Calculated properties

Within r2SCAN, the (101) surface of CuAlTeSe [I212121] (ending in Se over Al and, on the other side, ending in Cu over Te) is found to have an average surface energy of 0.37 J m⁻² and a mean direction-averaged surface stress (tensile positive) of 0.2 N/m.
Within r2SCAN, the (001) surface of La5 Rh2 [C2/c, no. 15] (outermost layer LaRh, subsurface La) is found to have a half the trace of the surface stress tensor (tensile positive) of 0.7 N/m.
A random mixed crystal of GdHoTi2O7 [Fd-3m, no. 227] was studied in r2SCAN (remark: The cell didn't keep the structure that is given, since the atoms of one kind of site moved 0.10 Å together, so its values are those of a distorted form), where its avg. interatomic distance for bonded Gd–O pairs equals 2.43 Å and its avg. interatomic distance for bonded Ho–O pairs equals 2.40 Å.
Copper hopping between interstitial positions in rutile SnO2 (q = +1) was studied in RPA+ on HSE06's orbitals (remark: In this method r2SCAN's two structures are level within 0.03 eV, so they probably aren't its own minimum and saddle, and its own barrier may be higher; this method missed its lab check), where its energy barrier to migration along [0 0 1] equals 0.00 eV.